Q: What does optB86b-vdW on r²SCAN geometries give for Rh migration by the vacancy mechanism in Ni2Si (space group Pnma) (on Ni's site, paired with a vacancy of Ni, axes b < a < c) (remark: not checked against measurements; activation energies built on it missed their lab check)?
A: The diffusion barrier along [010] is 1.16 eV, the upper limit of the migration energy within the (100) plane is 1.73 eV, the upper bound on the 3D migration barrier is 1.95 eV and the peak energy of the highest impurity–vacancy exchange step, measured from the most strongly bound impurity–vacancy pair is 1.13 eV.

Q: What does r²SCAN+rVV10 with HSE06 band edges + a hydrogenic model with r²SCAN's band mass give for Al_Cd in CdTe (remark: spin-orbit coupling matters here, and is left out; this method missed its lab check)?
A: The E(0/+1) - E_VBM is 1.56 eV and the E_CBM - E(0/+1) is 0.01 eV.
Experimentally, CdTe (F-43m) has a defect level below the conduction band of 14 meV (for Al, donor, Cd site) and a defect level below the conduction band of 0.01404 eV (for Al, donor, Cd site, photoluminescence).